First-principles data

At the r2SCAN meta-GGA level, an extra Au atom in organosilicate glass (SiCOH) with one methyl group to each Si (q = +1, ensemble mean over amorphous models, lowest-energy site in each) (remark: this method missed its lab check; the glass is a bond-switching model) shows a dNN of Au of 1.97 Å.
According to r2SCAN meta-GGA, interstitial gold atom at a 30° Shockley partial dislocation in elemental silicon (Si) (space group Fd-3m) (Burgers vector 1/6⟨112⟩, line along ⟨110⟩, glide plane (111), core structure: glide set, with its core atoms paired along the line, one defect per 15.4 Å of line) has a shortest interatomic distance to Au at the core in charge state +1 of 2.52 Å, a net atomic charge of Au at the dislocation core from Löwdin population analysis, charge state +1 of 0.56 e, a separation between the most favourable binding site and the centre of the dislocation core in charge state +1 of 0.5 Å and a percentage excess in Voronoi volume, in the pristine core, at its preferred site in charge state +1 of 3.7 %.